{"formula": "SnMgO3", "sg": "P2_1/m, monoclinic", "case": "ε_biax = +3% in the (001) plane", "xc": "rVV10", "E_strained − E_unstrained [meV/atom]": 9.640, "average in-plane normal stress (+ tensile, − compressive) [GPa]": 3.543}